First-principles data

rev-vdW-DF2//r2SCAN+rVV10 gives the reaction OH* → O* + H* (ligand's decomposition on a metal; following H2O → OH* + H) on unpassivated Mo(110) surface (slab model with a 1.12 nm² lateral cell) (remark: not checked against measurements) an E_rxn of -1.07 eV and a reaction energy to the product, at the best site found of -1.12 eV.